{"compound": "Ta4WC5", "system": "(100) slab, about 14 Å thick ({211} on the underlying cubic axes), with V for the outermost Ta", "method": "PBEsol", "⟨dNN⟩ [Å]": 2.094, "vertical height h between the lowest and highest atoms [Å]": 12.27, "nearest-neighbour distance from a substitution site to the rest of the slab [Å]": 1.927}
{"compound": "Li2BaAs2", "space_group": "I4/mmm", "system": "(100)-oriented surface, 6.7 Å film", "method": "HSE06", "⟨dNN⟩ [Å]": 2.639, "film thickness measured between the outermost atomic centers [Å]": 6.145, "shortest interatomic contact [Å]": 2.431}
{"compound": "Mg2Pd5Al", "space_group": "Pbam", "system": "(100)-oriented surface, 13.5 Å film", "method": "r2SCAN", "⟨dNN⟩ [Å]": 2.576, "film thickness measured between the outermost atomic centers [Å]": 12.56, "shortest interatomic contact [Å]": 2.493}
{"compound": "Sc2Co2Zn", "space_group": "Immm", "system": "(100)-oriented surface, 5.9 Å film", "method": "r2SCAN", "⟨dNN⟩ [Å]": 2.413, "film thickness measured between the outermost atomic centers [Å]": 3.882, "shortest interatomic contact [Å]": 2.168}
{"compound": "Hf8Sn", "space_group": "I4/mmm", "system": "(100)-oriented surface, 4.7 Å film", "method": "PBEsol", "⟨dNN⟩ [Å]": 2.934, "film thickness measured between the outermost atomic centers [Å]": 2.934, "shortest interatomic contact [Å]": 2.869}
{"compound": "Hf4Se", "system": "(100) slab, about 8 Å thick, with Sn for the outermost Hf", "method": "PBEsol", "⟨dNN⟩ [Å]": 2.863, "vertical height h between the lowest and highest atoms [Å]": 6.451, "nearest-neighbour distance from a substitution site to the rest of the slab [Å]": 2.972}
{"compound": "FePd4", "space_group": "I4/m", "system": "(110)-oriented surface, 12.9 Å film", "method": "PBEsol", "⟨dNN⟩ [Å]": 2.646, "film thickness measured between the outermost atomic centers [Å]": 11.72, "shortest interatomic contact [Å]": 2.599}
{"compound": "InAlS3", "space_group": "C2/m", "system": "sheet, 1 layer", "method": "HSE06+D3", "⟨dNN⟩ [Å]": 2.310, "vertical height h between the lowest and highest atoms [Å]": 7.924, "length of lattice vector a [Å]": 3.674, "b-axis lattice constant [Å]": 12.81}